At the MACE-MPA-0 (machine-learned potential) level, cubic MgCu3B (Pm-3m) shows a V/N of 12.7 A^3/atom.
According to DFT (LDA), PF5 (P63/mmc) (at 0.5 GPa) has a V/N of 11.4 A^3/atom.
At the DFT-r2SCAN level, monoclinic Sc2Te3 (scandium sesquitelluride) (C2/c) (at 4 GPa) shows a longest Te–X distance (X = first-shell neighbor) of 2.875 Å and a ΔV/V_0 of -7.845 %.
According to DFT (LDA), monoclinic YScO4 (Cm) (+2% biaxial strain in the (010) plane) has a V/N of 11.4 A^3/atom.
According to DFT-r2SCAN, rhombohedral PbLa2SnO6 (R3) has a calculated E_g (direct) of 3.264 eV.
According to r²SCAN+D3(BJ)-ATM, HfSc3Ta4Ga4 (I4mm) (-1.5% uniaxial strain along [100]) has a DOS near E_F (about ±0.4 eV) of 0.650 states/eV per atom, a total energy per atom referenced to zero strain of 3.670 meV/atom and an axial stress under uniaxial loading (tensile positive) of -4.053 GPa.
At the r²SCAN-L level, tetragonal TiW2Ga (P4/mmm) shows a DOS near E_F (about ±0.2 eV) of 0.513 states/eV per atom and a Fermi velocity averaged over the Fermi surface of 4.858 10⁵ m/s.
At the DFT-HSE06 level, tetragonal CaAgSn3 (I4mm) (on the lattice of BaAgSn3) (remark: without LO-TO splitting) shows a highest Γ-point phonon frequency of 167 cm⁻¹.
At the sX-LDA level, tetragonal Cs2Sr2SbAs (P4mm) shows a calculated bandgap energy of 1.26 eV.
According to HSE12s, tetragonal GaMoO4F (P4/nmm) (remark: without LO-TO splitting) has a highest Γ-point phonon frequency of 1060 cm⁻¹.
At the DFT-PBEsol level, monoclinic BaPbCdO2Cl2 (Cm) shows a V/N of 22.4 A^3/atom.
At the MACE-MPA-0 (machine-learned potential) level, triclinic WNb2 (P-1) shows a V/N of 17.4 A^3/atom.